Calculated properties

Within PET-OMat-S (machine-learned potential), NiPd3In2 (P-3m1) is found to have a second-order elastic constant C11 of 176.9 GPa, a second-order elastic constant C12 of 117.3 GPa, a second-order elastic constant C13 of 76.21 GPa, a second-order elastic constant C33 of 227.9 GPa and a second-order elastic constant C44 of 13.16 GPa.
Mg2LaAgF8 (I4/mmm) was studied in PET-MAD-S 1.6 (machine-learned potential) (remark: doubtful: the cell is unstable against strain in DFT), where its second-order elastic constant C11 equals 164.7 GPa, its second-order elastic constant C12 equals 21.73 GPa, its second-order elastic constant C13 equals 60.26 GPa, its second-order elastic constant C33 equals 243.2 GPa and its second-order elastic constant C44 equals -79.61 GPa.